## junction between In₀.₈₇₅Al₀.₁₂₅As₀.₃₇₅P₀.₆₂₅ and In₀.₈₁₂₅Ga₀.₁₈₇₅As₀.₅P₀.₅ on a (001) InP substrate
HSE06 + spin-orbit coupling results
electron barrier from the first layer into the second: -0.167 eV
hole barrier from the first layer into the second: -0.116 eV
calculated first layer's gap: 1.22 eV
calculated second layer's gap: 0.938 eV

## junction between InGaAs (In fraction 0.5625) and In₀.₇₅Al₀.₂₅As₀.₅P₀.₅ on a (001) InP substrate
HSE06 + spin-orbit coupling results
electron barrier from the first layer into the second: 0.427 eV
hole barrier from the first layer into the second: 0.350 eV
calculated first layer's gap: 0.601 eV
calculated second layer's gap: 1.38 eV

## junction between Si₀.₂₈₁₂₅Ge₀.₅₉₃₇₅Sn₀.₁₂₅ and Ge on a (001) Ge substrate
HSE06 + spin-orbit coupling results
electron barrier from the first layer into the second: -0.0187 eV
hole barrier from the first layer into the second: -0.0282 eV
calculated first layer's gap: 0.763 eV
calculated second layer's gap: 0.716 eV

## In0.5Al0.5As/InP on In0.5Al0.5As(001)
HSE06 + spin-orbit coupling results
electron barrier from the first layer into the second: -0.222 eV
hole barrier from the first layer into the second: 0.167 eV
calculated first layer's gap: 1.44 eV
calculated second layer's gap: 1.39 eV

## junction between In₀.₃₇₅Ga₀.₆₂₅As₀.₂₅Sb₀.₇₅ and AlSb on a (001) AlSb substrate
HSE06 + spin-orbit coupling results
electron barrier from the first layer into the second: 0.916 eV
hole barrier from the first layer into the second: 0.387 eV
calculated first layer's gap: 0.240 eV
calculated second layer's gap: 1.54 eV

## junction between InP and In₀.₆₂₅Al₀.₁₈₇₅Ga₀.₁₈₇₅As on a (001) InAs₀.₈₇₅P₀.₁₂₅ substrate
HSE06 + spin-orbit coupling results
electron barrier from the first layer into the second: -0.219 eV
hole barrier from the first layer into the second: -0.242 eV
calculated first layer's gap: 1.06 eV
calculated second layer's gap: 0.595 eV

## junction between AlAsSb (Sb fraction 0.0625) and AlAsSb (Sb fraction 0.375) on a (001) AlAs₀.₈₁₂₅Sb₀.₁₈₇₅ substrate
HSE06 + spin-orbit coupling results
electron barrier from the first layer into the second: 0.105 eV
hole barrier from the first layer into the second: -0.430 eV
calculated first layer's gap: 1.77 eV
calculated second layer's gap: 1.44 eV

## junction between AlAsP (P fraction 0.875) and GaP on a (001) In₀.₁₂₅Ga₀.₈₇₅P substrate
HSE06 + spin-orbit coupling results
electron barrier from the first layer into the second: 0.458 eV
hole barrier from the first layer into the second: -0.555 eV
calculated first layer's gap: 2.17 eV
calculated second layer's gap: 2.07 eV

## junction between K₀.₅Ag₀.₅NbO₃ and KTa₀.₅Sb₀.₅O₃ on a (001) SrTiO₃ substrate
a dielectric-dependent hybrid + spin-orbit coupling results
remark: this method failed a lab check: barrier for electrons
electron barrier from the first layer into the second: 1.80 eV

## junction between β-AlIn0.25Ga0.75O3 and β-(Al0.25Ga0.75)2O3 on a (2̄01) β-(Al0.25Ga0.75)2O3 substrate
a dielectric-dependent hybrid + spin-orbit coupling results
electron barrier from the first layer into the second: -0.277 eV
calculated first layer's gap: 5.80 eV
calculated second layer's gap: 5.55 eV

## junction between Ca₀.₅Pb₀.₅Zr₀.₇₅Hf₀.₂₅O₃ and PbZr₀.₇₅Ti₀.₂₅O₃ on a (001) CaZrO₃ substrate
a dielectric-dependent hybrid + spin-orbit coupling results
remark: this method failed a lab check: barrier for electrons
electron barrier from the first layer into the second: -1.66 eV

## Ba0.5Pb0.5SnO3/YInO3 on KTa0.75Nb0.25O3(001)
a dielectric-dependent hybrid + spin-orbit coupling results
remark: this method failed a lab check: barrier for electrons
electron barrier from the first layer into the second: 1.70 eV

## In0.1875Al0.8125N/AlN on GaN(0001)
HSE06 + spin-orbit coupling results
electron barrier from the first layer into the second: 1.09 eV
calculated first layer's gap: 3.67 eV
calculated second layer's gap: 5.08 eV

## junction between GaSb and GaAsSb (Sb fraction 0.125) on a (110) GaAs₀.₄₃₇₅Sb₀.₅₆₂₅ substrate
HSE06 + spin-orbit coupling results
electron barrier from the first layer into the second: -0.711 eV
hole barrier from the first layer into the second: 0.596 eV
calculated first layer's gap: 0.443 eV
calculated second layer's gap: 0.327 eV

## junction between SiGe (Ge fraction 0.90625) and Si₀.₃₄₃₇₅Ge₀.₆₂₅Sn₀.₀₃₁₂₅ on a (001) Si₀.₁₅₆₂₅Ge₀.₈₄₃₇₅ substrate
HSE06 + spin-orbit coupling results
electron barrier from the first layer into the second: -0.113 eV
hole barrier from the first layer into the second: 0.152 eV
calculated first layer's gap: 0.810 eV
calculated second layer's gap: 0.848 eV

## GaN/Al0.5Ga0.5N on GaN(10−10)
HSE06 + spin-orbit coupling results
electron barrier from the first layer into the second: 0.488 eV
calculated first layer's gap: 3.22 eV
calculated second layer's gap: 3.98 eV

## junction between AlPSb (Sb fraction 0.625) and Al₀.₆₈₇₅Ga₀.₃₁₂₅P₀.₂₅Sb₀.₇₅ on a (001) InP substrate
HSE06 + spin-orbit coupling results
electron barrier from the first layer into the second: 0.202 eV
hole barrier from the first layer into the second: -0.313 eV
calculated first layer's gap: 1.38 eV
calculated second layer's gap: 1.27 eV

## junction between InAs and In₀.₉₃₇₅Ga₀.₀₆₂₅As₀.₅P₀.₅ on a (001) In₀.₈₁Al₀.₁₉As substrate
HSE06 + spin-orbit coupling results
electron barrier from the first layer into the second: 0.226 eV
hole barrier from the first layer into the second: 0.228 eV
calculated first layer's gap: 0.313 eV
calculated second layer's gap: 0.766 eV

## junction between GaAsSb (Sb fraction 0.4375) and In₀.₆₂₅Al₀.₂₅Ga₀.₁₂₅As on a (001) InP substrate
HSE06 + spin-orbit coupling results
electron barrier from the first layer into the second: -0.240 eV
hole barrier from the first layer into the second: 0.473 eV
calculated first layer's gap: 0.690 eV
calculated second layer's gap: 0.924 eV

## AlAs0.5625Sb0.4375/GaAs0.9375Sb0.0625 on GaAs0.9375Sb0.0625(001)
HSE06 + spin-orbit coupling results
electron barrier from the first layer into the second: -0.168 eV
hole barrier from the first layer into the second: 0.0612 eV
calculated first layer's gap: 1.21 eV
calculated second layer's gap: 1.11 eV

## junction between InP and Hg₀.₁₂₅Cd₀.₇₅Mg₀.₁₂₅S on a (110) InP substrate
HSE06 + spin-orbit coupling results
remark: this method failed a lab check: barrier for electrons
electron barrier from the first layer into the second: -0.226 eV

## junction between In₀.₅Al₀.₁₂₅Ga₀.₃₇₅As₀.₆₈₇₅P₀.₃₁₂₅ and In₀.₅Al₀.₁₂₅Ga₀.₃₇₅As on a (001) In₀.₀₆₂₅Ga₀.₉₃₇₅As substrate
HSE06 + spin-orbit coupling results
electron barrier from the first layer into the second: -0.148 eV
hole barrier from the first layer into the second: -0.151 eV
calculated first layer's gap: 1.20 eV
calculated second layer's gap: 0.902 eV

## junction between InGaAs (In fraction 0.25) and Al₀.₇₅Ga₀.₂₅As₀.₇₅Sb₀.₂₅ on a (001) GaAs substrate
HSE06 + spin-orbit coupling results
electron barrier from the first layer into the second: 0.418 eV
hole barrier from the first layer into the second: 0.0679 eV
calculated first layer's gap: 0.950 eV
calculated second layer's gap: 1.44 eV

## junction between Al₀.₁₂₅Ga₀.₈₇₅As₀.₃₇₅Sb₀.₆₂₅ and In₀.₅Al₀.₄₃₇₅Ga₀.₀₆₂₅As on a (001) GaAs₀.₃₇₅Sb₀.₆₂₅ substrate
HSE06 + spin-orbit coupling results
electron barrier from the first layer into the second: -0.187 eV
hole barrier from the first layer into the second: 0.656 eV
calculated first layer's gap: 0.741 eV
calculated second layer's gap: 1.21 eV

## junction between β-(In0.25Ga0.75)2O3 and β-(In0.125Ga0.875)2O3 on a (2̄01) β-(In0.25Ga0.75)2O3 substrate
a dielectric-dependent hybrid + spin-orbit coupling results
electron barrier from the first layer into the second: -0.0193 eV
calculated first layer's gap: 4.42 eV
calculated second layer's gap: 4.52 eV

## GaAs0.9375P0.0625/GaAs0.875P0.125 on AlP0.75Sb0.25(001)
HSE06 + spin-orbit coupling results
electron barrier from the first layer into the second: 0.0325 eV
hole barrier from the first layer into the second: 0.0139 eV
calculated first layer's gap: 1.38 eV
calculated second layer's gap: 1.43 eV

## junction between In₀.₅₆₂₅Al₀.₂₅Ga₀.₁₈₇₅As and InAsP (P fraction 0.75) on a (110) InP substrate
HSE06 + spin-orbit coupling results
electron barrier from the first layer into the second: -0.0198 eV
hole barrier from the first layer into the second: 0.149 eV
calculated first layer's gap: 0.985 eV
calculated second layer's gap: 1.11 eV

## junction between InAlAs (In fraction 0.125) and AlAs on a (001) AlAs₀.₈₇₅Sb₀.₁₂₅ substrate
HSE06 + spin-orbit coupling results
electron barrier from the first layer into the second: -0.0958 eV
hole barrier from the first layer into the second: 0.0631 eV
calculated first layer's gap: 1.93 eV
calculated second layer's gap: 1.90 eV

## junction between In₀.₃₇₅Al₀.₅Ga₀.₁₂₅Sb and AlAsSb (Sb fraction 0.9375) on a (001) GaSb substrate
HSE06 + spin-orbit coupling results
electron barrier from the first layer into the second: 0.0536 eV
hole barrier from the first layer into the second: 0.375 eV
calculated first layer's gap: 1.07 eV
calculated second layer's gap: 1.50 eV

## junction between ZnSTe (Te fraction 0.1875) and ZnMgS (Zn fraction 0.4375) on a (001) Zn₀.₄₃₇₅Mg₀.₅₆₂₅S substrate
HSE06 + spin-orbit coupling results
electron barrier from the first layer into the second: 0.216 eV
hole barrier from the first layer into the second: 1.32 eV
calculated first layer's gap: 2.40 eV
calculated second layer's gap: 3.94 eV

## MgS0.5625Se0.4375/Hg0.5625Zn0.4375S0.8125Te0.1875 on InP(001)
HSE06 + spin-orbit coupling results
electron barrier from the first layer into the second: -1.66 eV
hole barrier from the first layer into the second: -1.20 eV
calculated first layer's gap: 3.81 eV
calculated second layer's gap: 0.953 eV

## Ge/Si0.125Ge0.875 on Ge(110)
HSE06 + spin-orbit coupling results
electron barrier from the first layer into the second: -0.0379 eV
hole barrier from the first layer into the second: 0.0822 eV
calculated first layer's gap: 0.716 eV
calculated second layer's gap: 0.761 eV